crystal & case & method & remark & result \\
\hline
bare Cu(111) & reaction C11H19O2* + H2 → Hthd + H* at a full inhibitor layer of 2,2,6,6-tetramethyl-3,5-heptanedione (enol) (bound by Hthd → C11H19O2* + ½ H2; 1.3 per nm²), 1.48 nm² cell, gas at 10 Pa & transition-state theory on rev-vdW-DF2//r2SCAN+rVV10 & r2SCAN+rVV10 missed its lab check on layers' densities and losses & log₁₀ of the net reaction rate per surface site (s⁻¹) at 150 °C, side reactions ignored -1.4; log₁₀ of the net reaction rate per surface site (s⁻¹) at 250 °C, side reactions ignored -0.6; log₁₀ of the net reaction rate per surface site (s⁻¹) at 350 °C, side reactions ignored 0.0; log₁₀ of the net reaction rate per surface site (s⁻¹) at 450 °C, side reactions ignored 0.4 \\
methylated amorphous SiO2 (a model of SiOCH), with 2.8 Si-CH3 and 1.4 OH per nm² & reaction O-H* + PCl3 → O-PCl2* + HCl, 1.45 nm² cell, gas at 10 Pa & transition-state theory on HSE06-D3(BJ)//r2SCAN+rVV10 & r2SCAN+rVV10 missed its lab check on sticking probabilities; one patch of a glass that a learned potential made; the slab may have a lower form & log₁₀ of the net reaction rate per surface site (s⁻¹) at 150 °C, side reactions ignored -12.1; log₁₀ of the net reaction rate per surface site (s⁻¹) at 250 °C, side reactions ignored -9.9; log₁₀ of the net reaction rate per surface site (s⁻¹) at 350 °C, side reactions ignored -8.4; log₁₀ of the net reaction rate per surface site (s⁻¹) at 450 °C, side reactions ignored -7.2 \\
clean W(110) & reaction [C2H5S]* + Mo(CO)6 → [C2H5S]Mo(CO)5* + CO at a full inhibitor layer of ethanethiol (bound by EtSH → C2H5S* + ½ H2; 6.1 per nm²), less one molecule per cell,, 1.48 nm² slab cell, gas phase at 10 Pa & transition-state theory on rev-vdW-DF2//r2SCAN+rVV10 & not checked against measurements; an unconfirmed saddle; other bonds change too; with estimated vibrations & log₁₀ of the net reaction rate per surface site (s⁻¹) at 150 °C, side reactions ignored -8.4; log₁₀ of the net reaction rate per surface site (s⁻¹) at 250 °C, side reactions ignored -7.3; log₁₀ of the net reaction rate per surface site (s⁻¹) at 350 °C, side reactions ignored -6.5 \\
a-Si$_3$N$_4$ with an areal density of 4.3 per nm² for NH$_2$ and 4.3 per nm² for NH & reaction Ru(chd)(CO)3 → RuC9H8O3(NH2)* (in which the surface's Si-N bond parts, with what it took from the surface in brackets; Ru(chd)(CO)3 = tricarbonyl(1,3-cyclohexadiene)ruthenium) at a full inhibitor layer of butanal (bound by butanal → C4H8O*; 0.9 per nm²), 1.16 nm² slab cell, gas phase at 10 Pa & transition-state theory on rev-vdW-DF2//r2SCAN+rVV10 & not checked against measurements; its edge-sharing tetrahedra may be unusually reactive; one patch of a glass that a learned potential made; the product can fall back, so it assumes a further step that takes 1 s; the slab has a lower form; with estimated vibrations & log₁₀ of the net reaction rate per surface site (s⁻¹) at 150 °C, side reactions ignored -18.7; log₁₀ of the net reaction rate per surface site (s⁻¹) at 250 °C, side reactions ignored -18.2; log₁₀ of the net reaction rate per surface site (s⁻¹) at 350 °C, side reactions ignored -17.8 \\
ruthenium (0001) surface with an ordered (2×2) oxygen adlayer in hcp hollows at 1/4 monolayer coverage & reaction Ru(tmm)(CO)3 → C7H5O3Ru* + H* (by C-H scission, on the surface's metal atoms; Ru(tmm)(CO)3 = tricarbonyl(trimethylenemethane)ruthenium), 1.01 nm² slab cell, gas phase at 10 Pa & transition-state theory on r2SCAN+rVV10 & this method missed its lab check on sticking probabilities; assumes that the H is carried off & log₁₀ of the net reaction rate per surface site (s⁻¹) at 150 °C, side reactions ignored 1.0; log₁₀ of the net reaction rate per surface site (s⁻¹) at 250 °C, side reactions ignored 3.4; log₁₀ of the net reaction rate per surface site (s⁻¹) at 350 °C, side reactions ignored 4.1; log₁₀ of the net reaction rate per surface site (s⁻¹) at 450 °C, side reactions ignored 4.1 \\
bare TiN(100) surface & reaction MoOCl4 → MoOCl3* + Cl* at a full inhibitor layer of butanal (bound by butanal → C4H7O* + ½ H2; 5.6 per nm²), less one molecule per cell,, 1.78 nm² slab cell, gas phase at 10 Pa & transition-state theory on rev-vdW-DF2//r2SCAN+rVV10 & not checked against measurements; from a constrained structure, not a true saddle; its electronic state is in doubt; other bonds change too; the adsorbed precursor is ionized, so this holds only at about one per cell; with estimated vibrations & log₁₀ of the net reaction rate per surface site (s⁻¹) at 250 °C, side reactions ignored 4.2; log₁₀ of the net reaction rate per surface site (s⁻¹) at 400 °C, side reactions ignored 2.7; log₁₀ of the net reaction rate per surface site (s⁻¹) at 550 °C, side reactions ignored -0.4 \\
clean Mo(110) & reaction [C6H5N]H* + TaCl5 → [C6H5N]TaCl4* + HCl at a full inhibitor layer of aniline (bound by aniline → C6H6N* + ½ H2; 2.6 per nm²), 1.54 nm² slab cell, gas phase at 10 Pa & transition-state theory on optB88-vdW//r2SCAN+rVV10 & not checked against measurements; with estimated vibrations & log₁₀ of the net reaction rate per surface site (s⁻¹) at 250 °C, side reactions ignored -1.8; log₁₀ of the net reaction rate per surface site (s⁻¹) at 400 °C, side reactions ignored -1.5; log₁₀ of the net reaction rate per surface site (s⁻¹) at 550 °C, side reactions ignored -1.3 \\
bare C54-TiSi2(001) & reaction RuCpEt(CO)2 → Ru(C5H5)(CO)2* + Et* (RuCpEt(CO)2 = dicarbonyl(cyclopentadienyl)(ethyl)ruthenium), 1.57 nm² cell, gas at 10 Pa & transition-state theory on rev-vdW-DF2//r2SCAN+rVV10 & this method missed its lab check on sticking probabilities; a higher saddle may lie on the way; includes a rearrangement of the surface; other bonds change too; the adsorbed molecule has a nearly broken bond; the slab has a lower form; with estimated vibrations & log₁₀ of the net reaction rate per surface site (s⁻¹) at 150 °C, side reactions ignored -1.0; log₁₀ of the net reaction rate per surface site (s⁻¹) at 250 °C, side reactions ignored 1.6; log₁₀ of the net reaction rate per surface site (s⁻¹) at 350 °C, side reactions ignored 3.3; log₁₀ of the net reaction rate per surface site (s⁻¹) at 450 °C, side reactions ignored 3.4 \\
non-crystalline Al$_2$O$_3$ with 7.2 surface OH groups per square nanometer & reaction O-H* + AlMe2(OiPr) → O-AlMe2* + iPrOH (AlMe2(OiPr) = isopropoxodimethylaluminium) at a full inhibitor layer of acetic acid (bound by AcOH + OH* → C2H3O2* + H2O; 5.4 per nm²), less one molecule per cell,, 1.11 nm² slab cell, gas phase at 10 Pa & transition-state theory on ωB97M-V//r2SCAN+rVV10 & not checked against measurements; one patch of a glass that a learned potential made; the reference layer relaxed to a lower form; the slab has a lower form; with estimated vibrations & log₁₀ of the net reaction rate per surface site (s⁻¹) at 150 °C, side reactions ignored -7.0; log₁₀ of the net reaction rate per surface site (s⁻¹) at 250 °C, side reactions ignored -4.1; log₁₀ of the net reaction rate per surface site (s⁻¹) at 350 °C, side reactions ignored -4.1 \\
bare a-HfO$_2$ & reaction [C6H7N]* + MoCl5 → [C6H7N]·MoCl5 at a full inhibitor layer of aniline (bound by aniline → C6H6N* + H*; 1.7 per nm²), 1.19 nm² slab cell, gas phase at 10 Pa & transition-state theory on HSE06-D3(BJ)//r2SCAN+rVV10 & not checked against measurements; one patch of a glass that a learned potential made; with estimated vibrations & log₁₀ of the net reaction rate per surface site (s⁻¹) at 250 °C, side reactions ignored -17.9; log₁₀ of the net reaction rate per surface site (s⁻¹) at 400 °C, side reactions ignored -9.4; log₁₀ of the net reaction rate per surface site (s⁻¹) at 550 °C, side reactions ignored -4.0 \\
4H-SiC(0001), with one OH on each top Si atom & reaction Mo(CO)6 → Mo(CO)5* + CO, 0.98 nm² cell, gas at 10 Pa & transition-state theory on HSE06-D3(BJ)//r2SCAN+rVV10 & r2SCAN+rVV10 missed its lab check on sticking probabilities; on the hexagonally stacked one of this polytype's two terraces & log₁₀ of the net reaction rate per surface site (s⁻¹) at 150 °C, side reactions ignored -12.2; log₁₀ of the net reaction rate per surface site (s⁻¹) at 250 °C, side reactions ignored -9.7; log₁₀ of the net reaction rate per surface site (s⁻¹) at 350 °C, side reactions ignored -8.1; log₁₀ of the net reaction rate per surface site (s⁻¹) at 450 °C, side reactions ignored -6.9 \\
amorphous TiO2 with 4.1 OH per nm² & reaction Hf(OtBu)4 → Hf(OtBu)3* + OtBu* (Hf(OtBu)4 = tetrakis(tert-butoxo)hafnium), 1.46 nm² cell, gas at 10 Pa & transition-state theory on ωB97M-V//r2SCAN+rVV10 & r2SCAN+rVV10 missed its lab check on sticking probabilities; crowded by its periodic images; one patch of a glass that a learned potential made; the product can fall back, so it assumes a further step that takes 1 s; the product is barely a minimum & log₁₀ of the net reaction rate per surface site (s⁻¹) at 150 °C, side reactions ignored -4.3; log₁₀ of the net reaction rate per surface site (s⁻¹) at 250 °C, side reactions ignored -3.3; log₁₀ of the net reaction rate per surface site (s⁻¹) at 350 °C, side reactions ignored -2.6; log₁₀ of the net reaction rate per surface site (s⁻¹) at 450 °C, side reactions ignored -3.0 \\
clean Co(0001) & reaction [C4H9S]* + MoO2Cl2 → Cl* + [C4H9S]MoO2Cl at a full inhibitor layer of butanethiol (bound by BuSH → C4H9S* + ½ H2; 6.1 per nm²), 1.47 nm² slab cell, gas phase at 10 Pa & transition-state theory on rev-vdW-DF2//r2SCAN+rVV10 & not checked against measurements; from a constrained structure, not a true saddle; the separated products may be too high; the top may be a constrained point on the way into the layer; with estimated vibrations & log₁₀ of the net reaction rate per surface site (s⁻¹) at 250 °C, side reactions ignored -24.6; log₁₀ of the net reaction rate per surface site (s⁻¹) at 400 °C, side reactions ignored -19.3; log₁₀ of the net reaction rate per surface site (s⁻¹) at 550 °C, side reactions ignored -15.8 \\